Computed values

formula, symmetry, system, theory, remark, result
bare Cu(111) surface, -, "ordered monolayer of the phosphonic acid C11H25O3P (R-PO(OH)2 → RPO3H* + ½ H2, R = undecyl), 5.21 molecules per square nanometre, with 2 in the computational cell", rev-vdW-DF2, this kind of calculation missed its lab check; such changes were mostly too negative, change in work function after coating (Δφ) -1.08 eV
polar Pca2₁ phase of ZrO2 with 6.25 cat.% Gd and compensating vacancies on 1.56% of O sites, -, "(111) film, +1% biaxial strain, Zr30Gd2O63 SQS cell, single domain, axis 1 = long axis, axis 3 ∥ P (fluorite reference)", DFT-LDA, not checked against measurements, stiffness tensor element c11 340 GPa; stiffness tensor element c22 382 GPa; stiffness tensor element c33 382 GPa; stiffness tensor element c23 136 GPa; stiffness tensor element c13 115 GPa; stiffness tensor element c12 149 GPa
HfO2, "Pca21, no. 29", "nitrogen atom occupying an oxygen lattice site, charge 0, spin 1/2, on the O site with 3 Hf at a mean 2.10 Å, about C1 symmetry, nucleus: Hf with 6 O at 2.04 to 2.27 Å and 1 N at 2.18 Å, 2.18 Å from the atom with the most spin", HSE, the electron may be partly the host's own; the isotropic part lacks core polarization, isotropic component of the ¹⁷⁷Hf hyperfine tensor -21.0 MHz; ¹⁷⁷Hf anisotropic hyperfine parameter b (A∥ = a + 2b) -0.46 MHz
GaF3(01-12) (6-fold coordinated site), -, "reaction Ga* + 3 F* + 2 HCl(g) → Ga vacancy + GaFCl2(g) + 2 HF(g) at a top Ga atom (originally bonded to 6 F), in-plane supercell area: 2.01 nm2", r2SCAN+rVV10, this method missed its lab check on which materials etch, overall reaction energy per removed atom 3.87 eV
the reaction Al(CH3CH(CH3)O)(N(CH3)2)2* → Al(N(CH3)2)2* + CH3CH(CH3)O* on Al-terminated Al3Ti(110), -, -, harmonic transition-state theory on r2SCAN+rVV10//rev-vdW-DF2, the same calculation in rev-vdW-DF2 missed its lab check on barriers, "log10 of the forward rate constant in s⁻¹ at 200 °C 5.2; log10 of the forward rate constant in s⁻¹ at 300 °C 6.6; log10 of the forward rate constant in s⁻¹ at 400 °C 7.6; log10 of the reverse reaction rate per site in s⁻¹ at unit coverages and 300 °C 5.5; log10 γ at 300 °C, γ = reaction probability per gas-surface collision 0.0"
wurtzite GaN, "P63mc, no. 186", "sulfur-vacancy pair (S_{N}–V_{N}), most stable configuration on the diffusion path", HSE, the pair may not be bound; a rival form or path lies close; not checked against measurements, "P_min (q = +2, E_F at VBM), lowest principal value of the elastic dipole tensor P_ij (P > 0 for expansion) 13.2 eV; second-largest principal value of the elastic dipole tensor P_ij at q = +2 with the Fermi level at the valence band edge (positive sign for expansion) 15.4 eV; largest principal value of the elastic dipole tensor in charge state +2 with the Fermi level at the VBM (positive for lattice expansion) 18.3 eV"
reaction of adsorbed NH3 with adsorbed O to form adsorbed NH2 and OH on silicon-terminated RhSi(011) (MnP-type structure with b < a < c), -, -, rev-vdW-DF2, -, TS N···H distance (bond cleavage) 1.17 Å; length of the forming H-O bond in the transition state 1.43 Å; magnitude of the TS imaginary frequency with the slab atoms held fixed 103 cm⁻¹; net charge on the adsorbate at the saddle point (Bader partitioning) -1.44 e
wurtzite BeO, "P63mc, no. 186", "carbon atom occupying a beryllium lattice site, relaxed off-site C, interstitial–vacancy-like configuration, defect charge -4", r²SCAN, -, "C–Be distance (4th nearest Be among the neighbors of C and of its original site) 1.72 Å; k_stretch(C–Be) for the 4th closest Be to C among those adjacent to it or to its initial site 8.3 eV/Å²; 2nd shortest C–O distance, counting neighbors of C and of its unrelaxed position 2.81 Å; longitudinal force constant between C and the 2nd nearest of the O atoms neighboring it or its starting site 3.1 eV/Å²; interatomic distance between C and the 3rd through 4th nearest of the oxygen atoms neighboring it or its unrelaxed position 3.04 Å; stretching constant k(C–O) for the 3rd–4th nearest O among atoms neighboring C or its starting site 0.1 eV/Å²"
amorphous SiO2 film surface with an areal OH density of 4.1/nm², -, "reaction [C4H10O2Si]H* + MoO2Cl2 → [C4H10O2Si]MoO2Cl* + HCl at a full inhibitor layer of butyltrihydroxysilane (bound by Si(nBu)(OH)3 + H* → SiC4H11O2* + H2O; 2.8 per nm²), less one molecule per cell,, 1.45 nm² periodic slab model", r2SCAN+rVV10, not checked against measurements; an unconfirmed saddle; one patch of a glass that a learned potential made; the slab has a lower form, transition-state energy referenced to the reactants at infinite separation -0.33 eV; activation energy E_a referenced to the adsorbed state 0.72 eV
H at the grain boundary of a Σ3 (112)[1-10] symmetric tilt bicrystal of fcc Rh, -, "interstitial solute, areal density 2.83 nm⁻²", r2SCAN + Landauer transport, this method missed its lab check on pure metals' clean boundaries; may not be converged, ΔRA relative to the clean boundary -0.005 fΩ m²; specific resistance 0.362 fΩ m²; average reflection probability R 45.6 %; ballistic Landauer conductance per unit area 1.258 ×10¹⁵ S/m²
"Mo/o-Hf0.5Zr0.5O2/Mo stack in short circuit ((001)-oriented Pca2_1 film, (110)-oriented metal)", -, "8 cation planes thick, ordered alloy, bcc Mo strained to fit the film, abrupt single-domain model, polarization counted from cubic fluorite, with W in place of all the outermost cations and 1 O added for each outermost cation at its top interface, polarized away from the top interface", r2SCAN+rVV10, not checked against measurements; the film became distorted at an interface, out-of-plane electric field E_film (negative if opposed to the polarization P) -4.3 MV/cm
Re adatom on substrate-free graphene with a nanopore of four missing atoms (one C and its three nearest neighbours), -, -, rev-vdW-DF2 on r2SCAN+rVV10 geometries, the same calculation in r2SCAN+rVV10 missed its lab check; a second code binds it more weakly, "E_bind at the most favourable binding site, free-atom reference, positive when bound 5.96 eV"